| compound | symmetry | case | theory | remark | result |
|---|---|---|---|---|---|
| α-aluminum(III) oxide | R$\bar{3}$c, no. 167 | Ca substitutional on Al next to H in an interstitial position, charge +1, spin 1/2, about C1 symmetry, nucleus: O with 3 Al at 1.85 to 1.94 Å, 1 Ca at 2.08 Å and 1 O at 2.10 Å, 2.1 Å from the atom with the most spin | r2SCAN on HSE06 geometries | - | ¹⁷O quadrupolar coupling constant C$_{Q}$ -5.16 MHz; Voronoi spin population of the atom 0.365 electrons |
| vacuum-separated Hf$_{0.5}$Zr$_{0.5}$O$_{2}$ (011) slab containing 8 cation planes and constructed from the non-centrosymmetric orthorhombic structure (space group Pca2_1) | - | polar axis c, Hf and Zr in alternate planes, with 3 H2O taken up on each face and 1 × (H⁺ taken off on the positive face and H⁺ added on the negative face) per 37 Å² cell | r2SCAN+rVV10 | not checked against measurements; some molecules are loosely bound and turn easily; sensitive to the arrangement of H | difference in vacuum energy level, positively poled face minus negatively poled face -0.65 eV |
| adsorbate-free Pd(111) surface | - | ordered monolayer of the amine C8H19N (R-NH2 → RNH2*, R = octyl), 5.09 molecules per nm², 1 per cell | optB88-vdW on rev-vdW-DF2 geometries | not checked against measurements; r2SCAN+rVV10's magnetism here may be an artefact | average reaction energy per adsorbate (uncoated surface and gas as reference, negative = favourable) -1.66 eV |
| decomposition of surface-bound CCO to surface-bound C2 and O on Mo(321) already carrying 18.9 O adatoms per nm² | - | 1.11 nm² cell | rev-vdW-DF2 | the layer has a lower arrangement that the search missed; the barrier may be too high, as the path starts above the reactants' lowest state; the surface itself rearranges; counts from the reactant's rearranged layer; the top may be too high, as its layer is in a higher form than the reactant's; may include a further rebuilding of the surface | C-O separation at the saddle point for the dissociating bond 1.69 Å; ν$_{imag}$ of the transition state (magnitude, slab frozen) 497 cm^-1; transition-state net Bader charge of the adsorbate -1.73 e; zero-point vibrational energy correction to the forward reaction barrier -0.05 eV |
| amorphous Al2O3 on β-Ga2O3(-201) | - | O atom (bonded to 1 Al at 1.78 Å and 2 Ga at 1.85 to 2.02 Å; 1.9 Å from the defect's centre; 0.7 Å into the amorphous Al2O3 from the interface) at an O vacancy (charge +2; 0.8 Å into the β-Ga2O3 from the interface) in a stack | r2SCAN ΔSCF on HSE06 geometries | atoms' shifts narrowly missed their lab check; one small model of the interface; the glass has partly ordered; includes a wider rearrangement of the stack; includes this model's interface dipole | O 1s binding-energy shift (ΔE$_{B}$) with respect to the average line in the β-Ga$_{2}$O$_{3}$ without the defect 1.32 eV |
| amorphous SiO$_{2}$ with 4.1 OH/nm² | - | reaction O-H* + O-NbCl4* → (O)2NbCl3* + HCl (later ligand exchange; following O-H* + NbCl5 → O-NbCl4* + HCl; the grafted Nb is bonded to one O and one OH of the surface), 1.45 nm² cell | transition-state theory on RPBE//r2SCAN+rVV10 | r2SCAN+rVV10 missed its lab check on barriers; a higher saddle may lie on the way; one patch of a glass that a learned potential made | common logarithm of the reaction rate constant over the barrier (s⁻¹) at T = 100 °C 7.1; common logarithm of the reaction rate constant over the barrier (s⁻¹) at T = 200 °C 8.2; common logarithm of the reaction rate constant over the barrier (s⁻¹) at T = 300 °C 8.9; common logarithm of the reaction rate constant over the barrier (s⁻¹) at T = 400 °C 9.4 |
| macedonite (lead(II) titanate) | - | Mn substitutional on Ti | r2SCAN with HSE06 band edges | less sure for a partly filled d or f shell; the host's gap is unsure; this method missed its lab check | (0/−) defect level above the top of the valence band 1.43 eV; (0/−) defect level below the bottom of the conduction band 1.63 eV; (−/2−) defect level above the top of the valence band 1.79 eV; (−/2−) defect level below the bottom of the conduction band 1.27 eV |
| H-covered Si(111) | - | reaction SnCl2(g) + H* → SnHCl2* (insertion in a surface bond) at a surface Si atom, 1.15 nm² cell | transition-state theory on RPBE//r2SCAN+rVV10 | not checked against measurements | log10 of the number of barrier crossings per second per free site from the gas at 1 Torr and 400 °C -11.9; log10 of the number of barrier crossings per second per free site from the gas at 1 Torr and 600 °C -8.8; log10 of the number of barrier crossings per second per free site from the gas at 1 Torr and 800 °C -6.8; log10 of the number of barrier crossings per second per free site from the gas at 1 Torr and 1000 °C -5.4 |